{"formula": "rhombohedral Sr₂AgRuO₆ (strontium silver ruthenium oxide)", "sg": "R3, #146", "xc": "HSE", "computed band gap [eV]": 0.82}